DFT results

r2SCAN molecular dynamics run on rearranged amorphous Si3N4 with NH2 and NH groups, one impact of a neutral 25 eV Ar atom, incident along the normal, aimed at a point 0.1 Å from the middle of the widest gap between the top atoms, on a line that passes 1.87 Å from H 2.1 Å below the top and 0.54 Å from N 3.1 Å below the top, slab at 0 K (remark: not checked against measurements; a longer run might end differently; one trajectory, not a mean; a learned potential made the glass) finished: number of broken bonds remaining in the slab = 0.00
r2SCAN molecular dynamics run on bare W(100), one impact of a neutral 25 eV He atom, incident along the normal, on a line that passes 0.70 Å from W at the top and 1.57 Å from W 1.5 Å below the top, slab at 0 K (remark: not checked against measurements; one trajectory, not a mean) finished: number of broken bonds remaining in the slab = 0.00